r2SCAN meta-GGA gives cubic Laves phase SrRh₂ a states at the Fermi level per eV per atom of its element (Sr 4d) of 0.14 and a states at the Fermi level per eV per atom of its element (Rh 4d) of 1.03.